Calculated properties

Crystal; Space group; Case; Method; Remark; Result; experiment
WTeSe; P6_3mc, no. 186; -; r²SCAN+rVV10; -; volume 23.1 Å³/atom; -
MnAl; C2/m; -; DFT-r2SCAN; -; magnetic moment 0.00 μB/atom; -
KSrBi(BO3)2; P21/m; -; DFT-HSE06; -; computed band gap 4.16 eV; -
Sr3MgZrO6; R-3c; -; DFT-r2SCAN; -; formation energy -3.16 eV/atom; -
W3TeS5; P-62m, no. 189; -; r²SCAN+rVV10; -; volume 19.6 Å³/atom; -
LiCu4In; F-43m; face: (1 0 0); DFT-r2SCAN; -; "mean surface energy of the equilibrium shape 1.25 J/m²; flatness of the equilibrium shape 1; elongation of the equilibrium shape 1; sphericity of the equilibrium shape 0.97; formation energy of a 5 nm particle 0.034 eV per atom; share of the equilibrium shape on {100} 23 %"; -
LiSrYMg3N4; P2_1/m, no. 11; -; DFT-HSE06; -; computed band gap 2.95 eV; -
Ti3V2O9; C2/c, no. 15; -; DFT-HSE06; -; computed band gap 2.35 eV; -
palladium(II) selenide; P4_2/mmc, no. 131; -; DFT-r2SCAN; -; formation energy -0.35 eV/atom; -
Sc3Ti3N5(103) slab; Pmmm, no. 47; -; DFT-r2SCAN; -; surface energy 1.49 J/m2; -
Li2GeSe3; P21/c; -; r²SCAN+rVV10; -; "shear modulus 11 GPa; Young's modulus 29 GPa"; -
B25C6N25; Imm2; -; the study of doping limits (r²SCAN+rVV10, against HSE06's band edges); -; "p-type doping limit above the valence-band top -1.02 eV; n-type doping limit below the conduction-band bottom -0.42 eV"; -
BaHfSe3; Pnma, no. 62; -; the study of doping limits (r²SCAN, against HSE06's band edges); -; "p-type doping limit above the valence-band top -0.61 eV; n-type doping limit below the conduction-band bottom -0.79 eV"; -
HoMoO4Cl; C2/m, no. 12; -; G0W0@r²SCAN; 4f levels left out; "least direct gap by G0W0 from r2SCAN 5.74 eV; excess of the least direct gap over the band gap by G0W0 from r2SCAN 0.32 eV"; -
Sc2SiAs; I4_1/amd, no. 141; -; DFT-r2SCAN; -; volume 19.5 Å³/atom; -
chalcopyrite magnesium germanium phosphide; -; -; a search for surface states (r²SCAN+rVV10); may differ on a face or cut of like energy; "computed part of the gap that surface states fill 0.49 eV; computed reach of filled surface states into the gap 0.00 eV; computed reach of empty surface states into the gap 0.49 eV"; -
CsLa8Au2Ge2As5Te2; P-3m1, no. 164; -; r²SCAN+rVV10; -; magnetic moment 0.00 μB/atom; -
Cs2Na2SnSi11As10P2; Pm, no. 6; -; DFT-HSE06; -; computed least direct gap 1.88 eV; -
Rb6BaBi4Hf4O18; P2/m; -; DFT-PBEsol; -; "shear modulus 27 GPa; Young's modulus 66 GPa"; -
BiScO4; P4/nbm, no. 125; -; HSE06+D3; -; magnetic moment 0.00 μB/atom; -
vysotskite (palladium sulfide); P4_2/m, no. 84; -; r²SCANh; -; magnetic moment 0.00 μB/atom; -
Ga3AlN4(130) slab; Cmc2_1, no. 36; -; r²SCAN+rVV10; -; surface energy 2.31 J/m2; -
Ca2GaSb(BO3)4; P-1, no. 2; -; DFT-r2SCAN; -; "density 3.98 g/cm³; energy above competing phases 11 meV/atom; cohesive energy 6.01 eV/atom"; -
NaSbTeO6; P-31c, no. 163; -; DFT-r2SCAN; -; formation energy -1.47 eV/atom; -
CsNaBa2Hg2Se2S2F2; C2/m; -; DFT-HSE06; -; computed band gap 1.86 eV; -
Sm2MgGe2; P4/mbm; -; DFT-r2SCAN; -; "density 6.62 g/cm³; energy above competing phases -54 meV/atom; states at Fermi level 0.30 per eV per atom"; -
Ti3Re2AuHg; I4mm, no. 107; -; DFT-r2SCAN; -; "density 13.34 g/cm³; energy above competing phases 24 meV/atom; cohesive energy 5.12 eV/atom; states at Fermi level 0.36 per eV per atom"; -
Sc6GeS3; P2_1/m, no. 11; -; r²SCAN+rVV10; -; "shear modulus 46 GPa; Young's modulus 118 GPa"; -
OsSbSe(010) slab; P2_1/c, no. 14; -; PET-MAD, on structures that it relaxed and DFT didn't; on (010); barrier to splitting gaseous H2 by a learned potential, which relaxed the structures 0.00 eV; -
gallium(II) sulfide; C2/m, no. 12; -; r²SCAN+rVV10; -; formation energy -0.74 eV/atom; GaS (P63/mmc): formation enthalpy = -50 kcal/mol (298 K)
ScPt3; P6_3/mmc, no. 194; neutral scandium vacancy; DFT-r2SCAN; -; change of the net moment by a vacancy 0.00 μB; -
CsHg2(101) slab; Imma, no. 74; -; DFT-r2SCAN; on (101), O next to Cs, H to Cs and Hg; "barrier to splitting adsorbed H2O in r2SCAN 1.41 eV; barrier to splitting gaseous H2O in r2SCAN 0.93 eV; transition-state energy for splitting H2O in r2SCAN 0.93 eV"; -